compound; space group; system; theory; remark; result
Li2ZrMoO6; R3; -; SCAN; -; mh* (harmonic average over directions) 2.151 m0
mercuric sulfate (HgSO4); F-43m; -; LDA; doubtful; mh* (harmonic average over directions) 6.085 m0
Ag2MgGeS4; Ama2; -; PBEsol; -; "mh* (harmonic average over directions) 0.361 m0; total energy with respect to the I-4-ordered phase 12.34 meV atom⁻¹"
MgLa2GeO6; P4/mmm; -; PBEsol; doubtful; mh* (harmonic average over directions) 1.038 m0
SnPbBr4; P2/m; shear strain of +3.6% between the [010] and [001] directions; rVV10; -; mh* (harmonic average over directions) 0.878 m0
sodium hexafluoroscandate (Na3ScF6); Fm-3m; in the unit cell of Na3AlF6; r²SCAN; doubtful: a control may not isolate what it is meant to, or may not be quite as described; mh* (harmonic average over directions) 3.032 m0
rhombohedral barium titanate; R3m; -1.6% uniaxial strain parallel to [0001]; GLLB-SC; doubtful; mh* (harmonic average over directions) 1.492 m0
ScCu2GaO4; P-3m1; -; LDA; doubtful; mh* (harmonic average over directions) 1.203 m0
lead selenide (PbSe); -; freestanding sheet, biaxial strain ε∥ = -2%; LAK; -; mh* (harmonic average over directions) 0.126 m0
Ba2SrZrTi2O9; Cmmm; -; PBE+rVV10L; doubtful; mh* (harmonic average over directions) 1.267 m0
SrPbTi2O6; I-42m; -; WC; doubtful; mh* (harmonic average over directions) 1.045 m0
W4SeS7; Cm; -; GFN1-xTB (tight binding); -; mh* (harmonic average over directions) 1.121 m0
Al2PAs; R3m; -; r²SCAN; -; "mh* (harmonic average over directions) 0.308 m0; Hill-averaged shear modulus GH 48.19 GPa; E_Hill 121.1 GPa; energy relative to the P3m1 phase -0.61 meV atom⁻¹"
Li4AgBr5; I4/mmm; at 2 GPa; optB88-vdW; -; mh* (harmonic average over directions) 0.492 m0
Al3PAs2; P3m1; -; PBEsol; -; "mh* (harmonic average over directions) 0.268 m0; Hill-averaged shear modulus GH 41.47 GPa; E_Hill 105.4 GPa; c11 140.3 GPa; c12 49.50 GPa"
In3Ga2N5; C2/m; -; PBE; -; mh* (harmonic average over directions) 0.580 m0